Within hybrid DFT (HSE06), MgLa2Au3Ga4 (space group P-4m2) is found to have a density of states within about 0.4 eV of the Fermi level of 0.412 states/eV per atom. Mg3Y (space group Pm-3m) was studied in hybrid DFT (HSE06) (remark: doubtful), where its density of states within about 0.4 eV of the Fermi level equals 0.630 states/eV per atom. Within r2SCAN+SOC, the point defect Ag_Au (12-fold site) in Sr2Pd5Au5 (space group Pmmm) (1 in 10) is found to have a density of states within about 0.4 eV of the Fermi level of 0.417 states/eV per atom. AgAu5Zn3Ga6 (space group C2/m) (far pair) was studied in GAM, where its density of states within about 0.4 eV of the Fermi level equals 0.369 states/eV per atom. Within r2SCAN+rVV10, the point defect Ag_Rh in skutterudite RhP3 (1 in 8) is found to have a density of states within about 0.4 eV of the Fermi level of 0.176 states/eV per atom. The point defect V_Si[0] (14-fold site) in ZrTiGeSi3 (space group C2221) (36-atom cell) was studied in r2SCAN+rVV10, where its density of states within about 0.4 eV of the Fermi level equals 0.420 states/eV per atom. Ba substituting for Sr in SrMg5 (space group P6/mmm) (1 in 12) was studied in r2SCAN+SOC, where its density of states within about 0.4 eV of the Fermi level equals 0.558 states/eV per atom. Within DFT-PBEsol, Cu substituting for Ta in L12 TaRh3 (space group Pm-3m) (1 in 8) is found to have a density of states within about 0.4 eV of the Fermi level of 0.752 states/eV per atom. The point defect Ag_Bi in La2BiO2 (space group I4/mmm) (1 in 5) was studied in BEEF-vdW, where its density of states within about 0.4 eV of the Fermi level equals 0.206 states/eV per atom. The point defect V_Cu[0] in Pt2NiCuAl2 (space group R3m) (24-atom cell) was studied in DFT (r2SCAN), where its density of states within about 0.4 eV of the Fermi level equals 0.520 states/eV per atom. Within DFT (r2SCAN), the point defect Sn_Al in MoSi2-type Au2Al (1 in 16) is found to have a density of states within about 0.4 eV of the Fermi level of 0.226 states/eV per atom. The point defect Sc_Sr (site 3 of 4) in ordered Sr0.7Ca0.3 (space group C2/m) (14.3% Sc) was studied in hybrid DFT (HSE06), where its density of states within about 0.4 eV of the Fermi level equals 1.067 states/eV per atom.